DFT results

crystal & case & theory & remark & result \\
\hline
bare Cu(111) & reaction Cu-[C4H11Si]* + HfCl4 → Cu-HfCl3* + [C4H11Si]Cl at a full inhibitor layer of butylsilane (bound by SiH3(nBu) → SiC4H11* + ½ H2; 6.1 per nm²), less one molecule per cell,, 1.48 nm² cell & rev-vdW-DF2//r²SCAN+rVV10 & not checked against measurements & final-state energy with products adsorbed, relative to reactants at infinite separation 1.64 eV; reaction energy including product desorption, relative to the separated reactants 0.89 eV \\
amorphous-like RuO2 layer on Ru(0001) with 3.8 surface OH per nm² (modelling Ru's native oxide) & reaction O-H* + Ru(EtCp)2 → O-Ru(EtCp)* + EtCpH (Ru(EtCp)2 = bis(ethylcyclopentadienyl)ruthenium) at a full inhibitor layer of pyridine (bound by pyridine → pyridine*; 1.9 per nm²), 1.57 nm² cell & r²SCAN+rVV10 & not checked against measurements; one patch of a glass that a learned potential made; the reference layer relaxed to a lower form & final-state energy with products adsorbed, relative to reactants at infinite separation 0.12 eV \\
a-HfO2 slab with 6.7 surface OH per nm² & reaction Hf(NMe2)4 → HfC8H24N4(H)* (in which the surface's O-H bond parts, with what it took from the surface in brackets; Hf(NMe2)4 = tetrakis(dimethylamido)hafnium) at a full inhibitor layer of butanoic acid (bound by nPrCOOH + OH* → C4H7O2* + H2O; 5.0 per nm²), 1.19 nm² cell & rev-vdW-DF2//r²SCAN+rVV10 & not checked against measurements; a product has no bond to the surface, and might desorb; a surface atom is drawn up, over an unknown barrier; one patch of a glass that a learned potential made & final-state energy with products adsorbed, relative to reactants at infinite separation 2.47 eV \\
pristine Ru(0001) & reaction HfCl4 → HfCl3* + Cl* at a full inhibitor layer of butylsilane (bound by SiH3(nBu) → SiC4H10* + H2; 6.3 per nm²), less one molecule per cell,, 1.57 nm² cell & rev-vdW-DF2//r²SCAN+rVV10 & not checked against measurements; the inhibitors move aside, over an unknown barrier; the reference layer relaxed to a lower form & final-state energy with products adsorbed, relative to reactants at infinite separation 0.98 eV \\
SiO2 (amorphous, dried, strained exposed Si, 1.4 free OH/nm²) & reaction [C2H6N]* + Ru(tmm)(CO)3 → [C2H6N]Ru(tmm)(CO)2* + CO (Ru(tmm)(CO)3 = tricarbonyl(trimethylenemethane)ruthenium) at a full inhibitor layer of (dimethylamino)trimethylsilane (bound by SiMe3(NMe2) → SiC3H9* + C2H6N*; 0.7 per nm²), 1.45 nm² cell & ωB97M-V//r²SCAN+rVV10 & not checked against measurements; one patch of a glass that a learned potential made; the slab has a lower form & final-state energy with products adsorbed, relative to reactants at infinite separation 0.81 eV; reaction energy including product desorption, relative to the separated reactants 1.01 eV \\
pristine W(110) & reaction Mo(CO)6 → Mo(CO)5* + CO* at a full inhibitor layer of aniline (bound by aniline → C6H6N* + ½ H2; 2.7 per nm²), less one molecule per cell,, 1.48 nm² cell & optB88-vdW//r²SCAN+rVV10 & not checked against measurements; other bonds change too & final-state energy with products adsorbed, relative to reactants at infinite separation -3.66 eV \\
β-Si3N4(0001) with 6.0 OH and 6.0 NH per nm², carrying the product of O-H* + RuCpEt(CO)2 → O-Ru(C5H5)(CO)2* + C2H6 & reaction Ru(C5H5)(CO)2* + H2 → RuH(C5H5)(CO)2* + H* (with that H on an atom that held the fragment), 1.50 nm² cell & optB88-vdW//r²SCAN+rVV10 & not checked against measurements; a product has no bond to the surface, and might desorb; other bonds change too; the slab has a lower form & reaction energy with the products still adsorbed and the surface annealed, referenced to the separated reactants -0.55 eV \\
bare TiN(100) slab & reaction [C2H5S]* + MoCl5 → Cl* + [C2H5S]MoCl4* at a full inhibitor layer of ethanethiol (bound by EtSH → C2H5S* + ½ H2; 5.0 per nm²), 1.78 nm² cell & optB88-vdW//r²SCAN+rVV10 & not checked against measurements; other bonds change too & reaction energy including product desorption, relative to the separated reactants -0.12 eV \\
2×1 reconstruction of the Si0.5Ge0.5 (100) surface terminated with one hydrogen per dimerized atom & reaction Si-H* + Ru(EtCp)2 → Si-Ru(EtCp)* + EtCpH (Ru(EtCp)2 = bis(ethylcyclopentadienyl)ruthenium), 1.22 nm² cell & optB88-vdW//r²SCAN+rVV10 & not checked against measurements; one random arrangement of the alloy & final-state energy with products adsorbed, relative to reactants at infinite separation 0.63 eV; reaction energy including product desorption, relative to the separated reactants 1.88 eV; ΔE_des (gaseous product) 1.25 eV \\
a-WO3 surface (4.1 OH nm⁻²) representing the native oxide of tungsten & reaction O-H* + MoCl5 → O-MoCl4* + HCl at a full inhibitor layer of ethanol (bound by EtOH + OH* → C2H5O* + H2O; 3.4 per nm²), 1.46 nm² cell & HSE06-D3(BJ)//r²SCAN+rVV10 & not checked against measurements; a surface atom is drawn up, over an unknown barrier; one patch of a glass that a learned potential made & reaction energy including product desorption, relative to the separated reactants -0.10 eV \\
rutile SnO2(110) with 4.7 nm⁻² terminal OH and 4.7 nm⁻² bridging OH & reaction O-H* + Hf(NMe2)4 → O-Hf(NMe2)3* + HNMe2 (Hf(NMe2)4 = tetrakis(dimethylamido)hafnium), 1.29 nm² cell & HSE06-D3(BJ)//r²SCAN+rVV10 & not checked against measurements; includes a surface proton's move; sensitive to the slab's thickness & final-state energy with products adsorbed, relative to reactants at infinite separation -2.24 eV; reaction energy including product desorption, relative to the separated reactants -1.91 eV; ΔE_des (gaseous product) 0.33 eV \\
Cu2O(100) with 5.6 bridging OH per 100 Å² (model for the native oxide on copper) & reaction O-H* + hexyne → O-(hexyne·H)* (with one of the surface's O pulled off it and onto the C; hexyne = 3-hexyne), 1.43 nm² cell & HSE06-D3(BJ)//r²SCAN+rVV10 & not checked against measurements & final-state energy with products adsorbed, relative to reactants at infinite separation -1.50 eV \\
hydroxylated hexagonal La2O3(0001) (10.0 OH/nm²) & reaction [C4H9S]* + HfCl4 → Cl* + [C4H9S]HfCl3 at a full inhibitor layer of butanethiol (bound by BuSH + OH* → C4H9S* + H2O; 5.8 per nm²), less one molecule per cell,, 1.20 nm² cell & rev-vdW-DF2//r²SCAN+rVV10 & not checked against measurements; other bonds change too; the slab has a lower form; the surface has many forms, and lower ones may exist & reaction energy including product desorption, relative to the separated reactants 0.24 eV \\
a-Al2O3 slab with 7.2 surface OH per nm² & reaction O-H* + MoO2(acac)2 → O-MoO2(acac)* + Hacac (MoO2(acac)2 = bis(acetylacetonato)dioxomolybdenum) at a full inhibitor layer of acetylacetone (enol) (bound by Hacac + OH* → C5H7O2* + H2O; 3.6 per nm²), less one molecule per cell,, 1.11 nm² cell & optB88-vdW//r²SCAN+rVV10 & not checked against measurements; one patch of a glass that a learned potential made; the inhibitors move aside, over an unknown barrier; the slab has a lower form & final-state energy with products adsorbed, relative to reactants at infinite separation -0.67 eV; reaction energy including product desorption, relative to the separated reactants -0.10 eV \\
product state of O-H* + RuCpEt(CO)2 → O-Ru(C5H5)(CO)2* + C2H6 on amorphous Ta2O5 with 4.7 OH per nm² & reaction Ru(C5H5)(CO)2* + H2 → RuH(CO)2* + CpH, 1.27 nm² cell & HSE06-D3(BJ)//r²SCAN+rVV10 & not checked against measurements; one patch of a glass that a learned potential made; the slab has a lower form & reaction energy including product desorption, relative to the separated reactants 1.00 eV \\
(0001) facet of wurtzite-type ZnO bearing 5.6 bridging hydroxyl (OH) groups per square nanometer & reaction Mo(CO)6 → Mo(CO)5* + CO, 1.08 nm² cell & rev-vdW-DF2//r²SCAN+rVV10 & not checked against measurements; the polar slab has an unscreened field & final-state energy with products adsorbed, relative to reactants at infinite separation -0.19 eV; reaction energy including product desorption, relative to the separated reactants 0.03 eV; ΔE_des (gaseous product) 0.22 eV \\
Si(100)-(2×1), with one NH2 and one H on each dimer, and every NH2 on the same side of the row & reaction [C4H9S]* + HfCl4 → Cl* + [C4H9S]HfCl3 at a full inhibitor layer of butanethiol (bound by BuSH + NH2* → C4H9S* + NH3; 3.4 per nm²), less one molecule per cell,, 1.18 nm² cell & r²SCAN+rVV10 & not checked against measurements & final-state energy with products adsorbed, relative to reactants at infinite separation -0.70 eV \\
a-MoO3 with 4.1 OH/nm² (Mo native oxide model) & reaction O-H* + Hf(NMe2)4 → O-Hf(NMe2)3* + HNMe2 (Hf(NMe2)4 = tetrakis(dimethylamido)hafnium) at a full inhibitor layer of pyridine (bound by pyridine → C5H4N* + H*; 2.0 per nm²), 1.46 nm² cell & rev-vdW-DF2//r²SCAN+rVV10 & not checked against measurements; its electronic state is in doubt; one patch of a glass that a learned potential made & reaction energy including product desorption, relative to the separated reactants -1.47 eV \\